Calculated properties

Calculations on SrS₃ (space group Aea2, orthorhombic) with diffusion Monte Carlo on cohesion (with LDA's fixed nodes, against r2SCAN) yield a correction by diffusion Monte Carlo to the cohesive energy of -0.07 eV per atom.
Calculations on Cs2S2 (space group Immm) with diffusion Monte Carlo on cohesion (with LDA's fixed nodes, against r2SCAN) yield a correction by diffusion Monte Carlo to the cohesive energy of 0.09 eV per atom.
With diffusion Monte Carlo on cohesion (with LDA's fixed nodes, against r2SCAN), we obtain for KCl a correction by diffusion Monte Carlo to the cohesive energy of 0.04 eV per atom.
Calculations on ScAlTe₃ (space group Ama2, orthorhombic) with diffusion Monte Carlo on cohesion (with LDA's fixed nodes, against r2SCAN+rVV10) yield a correction by diffusion Monte Carlo to the cohesive energy of -0.13 eV per atom.